Calculations on La2 Li1 O6 Re1 (P2₁/c) with HSE06 hybrid DFT yield a sizes of the largest moments within atomic spheres (Re) of 0.89 μB.

With HSE06 hybrid DFT, we obtain for F6 In1 Tl1 Zn1 (Imma) a theoretical band gap of 5.89 eV.

Calculations on Ge1 Nb2 (I4/mcm) with r2SCAN meta-GGA yield a resistivity times mean free path along worst axis of 19.7 ×10⁻¹⁶ Ω m².

With r²SCAN+rVV10, we obtain for La2 Se5 U1 (Pnma) a sizes of spin moments (with spin-orbit coupling, U) of 1.83 μB.

Calculations on BaRe2O8·H2O (P-1) with r2SCAN meta-GGA yield an energy above hull of 0.0 meV/atom, a cohesive energy of 5.34 eV/atom, a density of 5.18 g/cm³ and a formation energy with spin-orbit coupling of -1.949 eV/atom.

With r²SCAN shifted to the HSE06 gap + spin-orbit coupling, we obtain for Be2 Bi1 Cl8 Cs1 (R-3) a refractive index at 589 nm (across c) of 1.96 and a refractive index at 589 nm (along c) of 1.99.

Calculations on ZrCuSiAs-type LaZnAsO with r2SCAN meta-GGA yield a hole mass (in the ab plane) of 0.31 m_e and a hole mass (along c) of 2.2 m_e.

Calculations on V4ZnAlN2 (P-6m2) with r2SCAN meta-GGA yield an electrons per atom (filled shells, V 3d) of 3.8, a band centre from the Fermi level (filled shells, V 3d) of -2.51 eV, an electrons per atom (filled shells, Zn 3d) of 9.9, a band centre from the Fermi level (filled shells, Zn 3d) of -7.16 eV, an electrons per atom (filled shells, Al 3p) of 2.3 and a band centre from the Fermi level (filled shells, Al 3p) of -3.68 eV.

With r2SCAN meta-GGA, we obtain for Ag2 Bi1 Ga1 S4 (Pmn2₁) a band centre from the valence band top (filled shells, Ga 4s) of -8.16 eV, an electrons per atom (filled shells, Ga 4p) of 1.7, an electrons per atom (filled shells, S 3p) of 4.7 and a band centre from the valence band top (filled shells, S 3p) of -2.76 eV.

Calculations on F5 Fe3 O1 (Pmn2₁) with r²SCAN+U yield an elastic constant (C44) of 91.2 GPa, an elastic constant (C55) of 39.8 GPa and an elastic constant (C66) of 36.1 GPa.

Calculations on Cr1 K2 Ni1 Se4 (Fddd) with r²SCAN+rVV10 yield an electrons per atom (filled shells, K 3p) of 6.0, a band centre from the Fermi level (filled shells, K 3p) of -14.01 eV, an electrons per atom (filled shells, Ni 3d) of 8.7, a band centre from the Fermi level (filled shells, Ni 3d) of -2.18 eV, an electrons per atom (filled shells, Cr 3d) of 5.0 and a band centre from the Fermi level (filled shells, Cr 3d) of -2.51 eV.

With r2SCAN meta-GGA, we obtain for Ru3 Sc1 Sn2 (P-3m1) a states at the Fermi level of 0.29 per eV per atom.

With r²SCAN+rVV10, we obtain for F1 Pt1 S4 (P-1) a theoretical band gap of 1.85 eV.

Calculations on Cu1 Er2 Ge6 (Amm2) with r2SCAN meta-GGA yield an interband ε2 (3 eV) of 16 and an interband ε2 (5 eV) of 8.6.

With r²SCAN shifted to the HSE06 gap, we obtain for Ge1 O12 Rb2 Te3 (R-3m) an onset of direct absorption at 1 per μm of 3.53 eV, a theoretical onset above band gap of 0.95 eV, an onset of direct absorption at 10 per μm of 4.55 eV, a direct absorption at 589 nm of 0.00 per μm and an efficiency of an ideal solar cell 0.5 μm thick by direct absorption of 0.9 %.

With r2SCAN meta-GGA, we obtain for Ru2 V1 Zn1 (P4/mmm) (remark: metallic, and in good metals electrons carry most of the heat) an electronic thermal conductivity by Wiedemann Franz at 300 K of 27 W/(m K), a bulk over shear modulus of 2.52, a longitudinal sound speed of 6.06 km/s, a transverse sound speed of 3.08 km/s, a mean sound speed of 3.46 km/s, a Debye temperature of 434 K and a minimum lattice thermal conductivity of 1.2 W/(m K).